Simulation summary

1. Ca5Ir9B2Sb2 [P-6m2]: PBE total magnetic moment per atom 0.00 μ_B/atom